Calculated properties

When HfTiO4 (orthorhombic, Pbcn) is measured, the optical gap is 3.42 eV (film, as deposited, indirect allowed transition, XPS Hf:Ti 0.48:0.52, optical absorption).
Q: What does BLYP give for HfTiO4 (hafnium titanate) (space group No. 141)?
A: The calculated E_gap is 3.4 eV.

Q: What does PBEsol give for a sheet of PdTe2 (+1% biaxial strain in its plane) (remark: without LO-TO splitting)?
A: The highest phonon wavenumber at q = 0 (without LO–TO splitting) is 223 cm-1.

Q: What does MACE-MPA-0 (machine-learned potential) give for HfNbTi2O8 (space group No. 47) (remark: without LO-TO splitting)?
A: The highest phonon wavenumber at q = 0 (without LO–TO splitting) is 740 cm-1.

Task: estimate the PBE result for a sheet of ZrTiSb2Br2 (on the lattice of ZrTiAs2Br2) (remark: doubtful).
Answer: density of states within about 0.2 eV of the Fermi energy 0.552 states/eV per atom

In experiments on unstrained Fe3NiN (Pm-3m), the saturation moment per atom is 1.44 μB.
Q: What does LDA give for γ′-Fe3NiN (uniaxial strain ∥ [110]: +1.5%, transverse dimensions constant)?
A: The net magnetic moment μ is 1.3 Bohr magnetons per atom.

Q: What does PBE+D3(BJ) give for WNbS3Se (space group No. 8)?
A: The avg. NN distance at the Nb site (6 neighbors) is 2.483 Å.

Task: estimate the PBE result for RhCo (space group P-3m1) (+1% uniaxial strain along [11-20], other dimensions held).
Answer: calculated E_gap 0.0 eV

Task: estimate the PET-OMat-S (machine-learned potential) result for GaAlAs2 (space group No. 156).
Answer: Hill shear modulus 39.22 GPa, VRH-averaged elastic modulus E 97.47 GPa and energy per atom referenced to the Pmc21 structure -0.56 meV per atom

Task: estimate the WC result for RuCoPtNi (space group No. 47).
Answer: net magnetic moment μ 0.7 Bohr magnetons per atom

Q: What does revPBE+D3(BJ) give for Cd2SSe (space group No. 156)?
A: The average volume per atom is 27 Å³/atom.

Task: estimate the EAM (force field) result for A15 Ta3Au (+3% biaxial strain parallel to (110), zero out-of-plane strain).
Answer: strain energy 41.09 meV per atom and direction-averaged in-plane stress σ_ip (positive for tension) 11.19 GPa

Q: What does r²SCAN+D3(BJ) give for ZrTiS3Se (space group No. 156) (+2% [11-20] uniaxial strain)?
A: The average volume per atom is 22 Å³/atom.